DFT results

With r2SCAN+U, we obtain for Tl2VF6 [C2/m] an electron density of states mass of 7.0 m_e, an effective density of conduction states at 300 K of 4.6e+20 per cm³, a distance to the next conduction band of its spin of 0.00 eV, a distance to the conduction bottom of the other spin of 0.78 eV, a hole mass of 7.8 m_e and a hole density of states mass of 6.8 m_e.